Calculations on W₂SiS₆ (P2, #3) with G0W0@r²SCAN (with r²SCAN's spin-orbit coupling added) yield a calculated smallest direct gap from G0W0 with spin-orbit coupling of 2.14 eV and a calculated Eg,dir − Eg (G0W0+SOC) of 0.00 eV.